| Formula | Functional | Remark | Result |
|---|---|---|---|
| C2/c PrNbO4 (110) covered by P4_2/mnm GeO2 (101) | r²SCAN+rVV10 with HSE06 band edges | 4f levels left out | Ev(GeO2) - Ev(PrNbO4) -0.53 eV; Ec(GeO2) - Ec(PrNbO4) -2.02 eV |
| Pnma Sn2S3(101) on F-43m SiGe(110) | r²SCAN+rVV10 with HSE06 band edges | - | Ev(Sn2S3) - Ev(SiGe) -0.74 eV; Ec(Sn2S3) - Ec(SiGe) -0.52 eV |